Nb2Ta4Mo3 (P-3m1) / DFT-PBEsol / formation enthalpy -0.1 eV atom⁻¹
cubic Sc2RuCo (Fm-3m) / MS2 / formation enthalpy -0.5 eV atom⁻¹
CaNiSn2Ge (I4mm) / DFT-HSE06 / formation enthalpy -0.4 eV atom⁻¹
tetragonal K3NaO2 (P-4m2) / DFT-PBEsol / formation enthalpy -1.1 eV atom⁻¹
tetragonal YAu2Al2 (I4/mmm) / DFT-HSE06 / formation enthalpy -0.8 eV atom⁻¹
monoclinic Sn2Pt2S6TeSe (Cm) / rVV10 / formation enthalpy -0.4 eV atom⁻¹
hexagonal LiVI3 (P63/mmc) / DFT-PBEsol (remark: not the ground state) / formation enthalpy -0.7 eV atom⁻¹
tetragonal zinc telluride (I4/m) / N12 (remark: doubtful: it includes the strain energy of another functional's geometry) / formation enthalpy -0.3 eV atom⁻¹; vs lab value: ZnTe (F-43m): formation enthalpy = -30 kcal/mol (298 K)
Sc2Fe2Al (Immm) / DFT-PBEsol / formation enthalpy -0.3 eV atom⁻¹
YCuAl (C2/m) / vdW-DF2 / formation enthalpy -0.5 eV atom⁻¹
cubic LiAgS (F-43m) / DFT-r2SCAN / formation enthalpy -0.8 eV atom⁻¹
trigonal AuAlS2 (P3m1) / PET-OMat-S+D3(BJ) (machine-learned potential) / formation enthalpy -0.7 eV atom⁻¹
monoclinic ZnHfS2O (Cc) / r²SCAN+D3(BJ)-ATM / formation enthalpy -1.9 eV atom⁻¹
cubic NaBaHgAs (F-43m) / PET-OMAD-S (machine-learned potential) / formation enthalpy -0.6 eV atom⁻¹
hexagonal V2Ru3Ir3 (P-6m2) / OFR2 (remark: doubtful: it includes the strain energy of another functional's geometry) / formation enthalpy -0.3 eV atom⁻¹
Cs2H2FI3 (Fmm2) / optB88-vdW / formation enthalpy -1.6 eV atom⁻¹
cubic YZrSn4 (F-43m) / DFT-HSE06 / formation enthalpy 0.1 eV atom⁻¹
monoclinic AgCoS2 (C2/m) / PET-OMat-S+D3(BJ) (machine-learned potential) / formation enthalpy -0.4 eV atom⁻¹
monoclinic Cu2ZnSiSSe3 (Cm) / DFT (LDA) / formation enthalpy -0.5 eV atom⁻¹
tetragonal In4Sn2TeS (I-4) / PET-MAD-S 1.6 (machine-learned potential) / formation enthalpy -0.2 eV atom⁻¹
rhombohedral Na5NCl2 (R-3m) / vdW-DF3-opt2 / formation enthalpy -0.9 eV atom⁻¹
As4SeS3Br4 (Cm) / r²SCAN+D3(BJ) / formation enthalpy -0.4 eV atom⁻¹
Na2LiInBr2Cl4 (P1) / vdW-DF3-opt1 (remark: doubtful: it includes the strain energy of another functional's geometry) / formation enthalpy -1.7 eV atom⁻¹
Ca3SnSe4 (Cmmm) / DFT-PBEsol / formation enthalpy -1.6 eV atom⁻¹